orthorhombic cerium monosilicide (space group Pnma), +0.8% uniaxial strain along [010] by SevenNet-l3i5 (machine-learned potential) -> E$_{strain}$ 0.272 meV atom⁻¹, applied uniaxial stress (σ > 0 for tension) 0.467 GPa
orthorhombic copper germanium selenide (space group Cmc2$_1$), -1% biaxial strain in the (010) plane by r2SCAN -> E$_{strain}$ 1.819 meV atom⁻¹, average in-plane stress (tensile positive) -1.257 GPa
tetragonal Nb$_2$TaAl (space group P4/mmm) by PET-OMat-S (machine-learned potential) -> shear modulus (VRH average) 60.47 GPa, Young's modulus (Voigt–Reuss–Hill average) 161.1 GPa, c$_{11}$ 217.5 GPa, c$_{12}$ 149.2 GPa, c$_{13}$ 114.1 GPa, c$_{33}$ 248.4 GPa
monoclinic Fe$_3$Co$_2$PtNi$_6$ (space group Pm) by LDA -> density of electronic states g(E) within roughly 0.4 eV on either side of the Fermi level 1.234 states/eV per atom, near-E$_F$ spin polarization -29.20 %, largest local spin magnetic moment μ$_{spin}$ 2.584 Bohr magnetons
trigonal Nb$_2$TiSiC$_4$ (space group P3m1) by PBEsol -> mean atomic volume 12.7 Å^3/atom
tetragonal Sc$_5$PSe$_4$ (space group I4/m) by SG4 -> E$_{form}$ -1.68 eV/atom
tetragonal Cs$_2$TaOI$_5$ (space group I4mm) by DD-RSH-CAM -> theoretical minimum vertical band gap 3.051 eV
monoclinic CrPt$_2$ (space group Cm) by PBEsol (remark: doubtful) -> mean atomic volume 14.2 Å^3/atom